r²SCAN+rVV10 run on SrNiBi2 in #12 finished: imaginary part of the interband dielectric function at 3 eV = 6.3, imaginary part of the interband dielectric function at 5 eV = 8.5
r²SCAN run on Pd2AuSn2 in #156 finished: Fermi-level density of states = 0.33 per eV per atom
r²SCAN run on BaCaAu5Si2 in P4/mmm finished: worst-axis resistivity scaling figure of merit ρ0 × λ = 29.4 ×10⁻¹⁶ Ω m²
r²SCAN run on Ti2VC2 in #63 finished: Ti-3d N(EF) per eV per Ti atom = 0.77, V-3d N(EF) per eV per V atom = 0.75, C-2p N(EF) per eV per C atom = 0.076
r²SCAN+U+rVV10 run on VBr3 (vanadium(III) bromide) in #15 finished: me* = 43.00 mₑ
r²SCAN+rVV10 run on Y6GeAs2Te3 in #12 finished: 4d orbital population per Y atom (occupied states) = 2.0, 4s orbital population per Ge atom (occupied states) = 1.3, band center ε_4s − EF of occupied Ge states = -8.56 eV, 4p orbital population per Ge atom (occupied states) = 3.3, band center ε_4p − EF of occupied Ge states = -2.06 eV, 4s orbital population per As atom (occupied states) = 1.5
r²SCAN run on CuAu3Ga2 in #59 finished: hyperbolic bandwidth = 0.00 eV, mean interband ε″ (800–2500 nm) = 54
r²SCAN run on Ti2NiRh in #123 finished: E_f = -0.6 eV/atom